Relaxed structures from a DFT study of the step GeH4(g) → GeH3* + H* (at two bonded surface atoms (bare Ge and bare Ge)) on otherwise H-covered Si(110)

They can include metastable forms, forms that only their symmetry keeps from distorting, and reference structures, such as a clean host or a free molecule. Many lattices were held, and may come from another functional. Learned potentials proposed many of the starting structures, and made any amorphous part.

A slab (3 Ge, 26 H and 58 Si atoms), relaxed in r2SCAN+rVV10 with the first 24 atoms held:
87
Lattice="11.5311 0 0 0 10.8716 0 0 0 22" pbc="T T F"
H 0 0.499 4.75
H 3.844 0.499 4.75
H 7.687 0.499 4.75
H 1.922 3.578 4.75
H 5.766 3.578 4.75
H 9.609 3.578 4.75
H 0 5.934 4.75
H 3.844 5.934 4.75
H 7.687 5.934 4.75
H 1.922 9.014 4.75
H 5.766 9.014 4.75
H 9.609 9.014 4.75
Si 0 1.359 5.967
Si 3.844 1.359 5.967
Si 7.687 1.359 5.967
Si 1.922 2.718 5.967
Si 5.766 2.718 5.967
Si 9.609 2.718 5.967
Si 0 6.795 5.967
Si 3.844 6.795 5.967
Si 7.687 6.795 5.967
Si 1.922 8.154 5.967
Si 5.766 8.154 5.967
Si 9.609 8.154 5.967
Si 0.002 0.001 7.877
Si 3.844 0.003 7.888
Si 7.685 0 7.878
Si 1.924 4.074 7.88
Si 5.764 4.075 7.879
Si 9.609 4.076 7.877
Si 0.001 5.43 7.874
Si 3.844 5.434 7.879
Si 7.687 5.433 7.876
Si 1.923 9.517 7.875
Si 5.764 9.515 7.876
Si 9.611 9.52 7.874
Si 0.002 1.359 9.794
Si 3.844 1.352 9.822
Si 7.684 1.358 9.796
Si 1.925 2.715 9.8
Si 5.763 2.718 9.801
Si 9.608 2.71 9.789
Si 3.842 6.801 9.792
Si 7.694 6.805 9.783
Si 11.529 6.796 9.784
Si 1.919 8.153 9.786
Si 5.767 8.154 9.79
Si 9.614 8.16 9.786
Si 0.002 0.001 11.713
Si 1.921 4.087 11.707
Si 5.771 4.113 11.691
Si 9.607 4.069 11.702
Si 7.699 5.446 11.694
Si 11.523 5.428 11.693
Si 3.84 5.453 11.716
Si 1.914 9.502 11.709
Si 5.772 9.504 11.715
Si 9.613 9.511 11.709
Si 3.843 10.844 11.74
Si 7.69 10.868 11.713
Si 0.005 1.372 13.619
Si 7.722 1.352 13.627
Si 1.898 2.739 13.622
Ge 5.802 2.75 13.639
Si 9.619 2.709 13.617
Si 3.837 6.816 13.633
Si 7.693 6.793 13.612
Si 11.515 6.78 13.603
Si 1.892 8.127 13.609
Si 5.776 8.135 13.62
Si 9.609 8.139 13.614
Ge 3.824 1.352 13.697
H 0.013 0.505 14.837
H 7.723 0.479 14.839
H 1.887 3.607 14.838
H 9.615 3.583 14.829
H 3.837 5.935 14.841
H 7.7 5.914 14.821
H 11.514 5.908 14.817
H 1.825 9.001 14.815
H 5.817 9.014 14.827
H 9.619 9.006 14.831
H 5.811 3.64 14.898
Ge 3.945 0.384 15.922
H 3.59 9.778 16.038
H 5.374 0.582 16.437
H 2.996 1.192 16.813

A slab (3 Ge, 26 H and 58 Si atoms), relaxed in rev-vdW-DF2 with the first 24 atoms held:
87
Lattice="11.5311 0 0 0 10.8716 0 0 0 22" pbc="T T F"
H 0 0.499 4.75
H 3.844 0.499 4.75
H 7.687 0.499 4.75
H 1.922 3.578 4.75
H 5.766 3.578 4.75
H 9.609 3.578 4.75
H 0 5.934 4.75
H 3.844 5.934 4.75
H 7.687 5.934 4.75
H 1.922 9.014 4.75
H 5.766 9.014 4.75
H 9.609 9.014 4.75
Si 0 1.359 5.967
Si 3.844 1.359 5.967
Si 7.687 1.359 5.967
Si 1.922 2.718 5.967
Si 5.766 2.718 5.967
Si 9.609 2.718 5.967
Si 0 6.795 5.967
Si 3.844 6.795 5.967
Si 7.687 6.795 5.967
Si 1.922 8.154 5.967
Si 5.766 8.154 5.967
Si 9.609 8.154 5.967
Si 0.002 0.005 7.89
Si 3.844 0.007 7.902
Si 7.685 0.003 7.891
Si 1.925 4.071 7.893
Si 5.763 4.071 7.893
Si 9.609 4.073 7.89
Si 0.001 5.433 7.887
Si 3.844 5.437 7.892
Si 7.687 5.436 7.889
Si 1.923 9.514 7.888
Si 5.764 9.512 7.89
Si 9.611 9.517 7.887
Si 0.001 1.357 9.82
Si 7.684 1.355 9.821
Si 1.925 2.716 9.825
Si 5.762 2.72 9.826
Si 9.607 2.712 9.814
Si 3.841 6.799 9.817
Si 7.695 6.803 9.807
Si 11.528 6.794 9.809
Si 1.918 8.155 9.81
Si 5.767 8.156 9.816
Si 9.614 8.163 9.811
Si 3.844 1.349 9.85
Si 1.921 4.083 11.744
Si 5.771 4.111 11.727
Si 9.606 4.064 11.74
Si 7.7 5.45 11.731
Si 11.522 5.431 11.729
Si 1.913 9.496 11.747
Si 9.613 9.508 11.747
Si 0.002 0.006 11.752
Si 7.691 0.001 11.752
Si 3.839 5.457 11.752
Si 5.774 9.499 11.754
Si 3.843 10.844 11.781
Si 7.722 1.348 13.683
Si 0.003 1.369 13.676
Si 1.896 2.745 13.68
Si 9.618 2.715 13.674
Ge 5.799 2.756 13.695
Si 3.836 6.81 13.688
Si 7.694 6.787 13.667
Si 11.513 6.772 13.658
Si 1.89 8.128 13.663
Si 5.777 8.136 13.675
Si 9.609 8.144 13.67
Ge 3.82 1.34 13.764
H 0.01 0.481 14.895
H 7.725 0.455 14.897
H 1.883 3.634 14.898
H 9.614 3.609 14.888
H 3.836 5.91 14.898
H 7.702 5.889 14.878
H 11.512 5.881 14.874
H 1.821 9.019 14.872
H 5.819 9.032 14.886
H 9.619 9.03 14.889
H 5.812 3.668 14.956
Ge 3.948 0.364 16.01
H 3.578 9.748 16.126
H 5.391 0.558 16.521
H 2.996 1.187 16.904

A slab (3 Ge, 26 H and 58 Si atoms), relaxed in PBEsol with the first 24 atoms held:
87
Lattice="11.5311 0 0 0 10.8716 0 0 0 22" pbc="T T F"
H 0 0.499 4.75
H 3.844 0.499 4.75
H 7.687 0.499 4.75
H 1.922 3.578 4.75
H 5.766 3.578 4.75
H 9.609 3.578 4.75
H 0 5.934 4.75
H 3.844 5.934 4.75
H 7.687 5.934 4.75
H 1.922 9.014 4.75
H 5.766 9.014 4.75
H 9.609 9.014 4.75
Si 0 1.359 5.967
Si 3.844 1.359 5.967
Si 7.687 1.359 5.967
Si 1.922 2.718 5.967
Si 5.766 2.718 5.967
Si 9.609 2.718 5.967
Si 0 6.795 5.967
Si 3.844 6.795 5.967
Si 7.687 6.795 5.967
Si 1.922 8.154 5.967
Si 5.766 8.154 5.967
Si 9.609 8.154 5.967
Si 0.002 0.002 7.878
Si 3.844 0.004 7.889
Si 7.685 0 7.878
Si 1.924 4.074 7.881
Si 5.763 4.074 7.88
Si 9.609 4.076 7.878
Si 0.001 5.431 7.876
Si 3.844 5.435 7.879
Si 7.687 5.433 7.877
Si 1.923 9.517 7.876
Si 5.763 9.515 7.877
Si 9.61 9.519 7.874
Si 0.001 1.359 9.796
Si 3.844 1.351 9.826
Si 7.684 1.358 9.798
Si 1.925 2.715 9.802
Si 5.762 2.718 9.802
Si 9.607 2.711 9.791
Si 3.841 6.801 9.793
Si 7.694 6.805 9.784
Si 11.528 6.796 9.787
Si 1.918 8.153 9.788
Si 5.766 8.154 9.791
Si 9.614 8.161 9.788
Si 0.001 0.001 11.716
Si 1.921 4.085 11.711
Si 5.77 4.112 11.693
Si 9.605 4.069 11.705
Si 7.698 5.448 11.697
Si 11.523 5.429 11.697
Si 3.839 5.452 11.716
Si 1.913 9.5 11.712
Si 5.772 9.503 11.717
Si 9.611 9.511 11.712
Si 3.842 10.843 11.745
Si 7.69 10.87 11.716
Si 0.001 1.372 13.622
Si 7.716 1.355 13.63
Si 1.898 2.735 13.627
Ge 5.795 2.749 13.64
Si 9.616 2.711 13.62
Si 3.837 6.813 13.634
Si 7.692 6.794 13.617
Si 11.515 6.78 13.61
Si 1.895 8.127 13.614
Si 5.774 8.135 13.624
Si 9.608 8.14 13.619
Ge 3.823 1.345 13.706
H 0.006 0.494 14.85
H 9.613 3.594 14.843
H 7.698 5.904 14.835
H 11.514 5.898 14.834
H 1.841 9.009 14.835
H 5.804 9.024 14.843
H 9.617 9.018 14.846
H 7.716 0.474 14.854
H 1.886 3.613 14.854
H 5.808 3.648 14.902
H 3.838 5.922 14.851
Ge 3.958 0.364 15.927
H 3.573 9.755 16.025
H 5.405 0.538 16.422
H 3.028 1.186 16.837
